| Crystal | Symmetry | System | Method | Result |
|---|---|---|---|---|
| Sr₃Mg₂Cu₂P₄(101̄1) slab | P3̄m1, #164 | Cu-terminated, with P, Sr, Mg and P beneath | r2SCAN | surface formation energy 0.74 J/m2 |
| β-NaFeO2-type MgSiN₂ | - | Yb_Mg | r2SCAN with HSE06 band edges | unpaired electron count at charge +1 1; unpaired electron count at charge 0 0.00 |
| La₃AlCrS₇(0 0 1) slab | P2₁, #4 | S-terminated, with S and La beneath | r2SCAN | energy of the lowest unoccupied surface state below the CBM 0.16 eV; directionally averaged tensile surface stress 1.8 N/m |
| ScInF6 | R-3 | (01-12) surface, ending in half a plane of F over 2 F and ScIn, from the bulk band edges | HSE06 | E_vac − E_CBM 3.94 eV |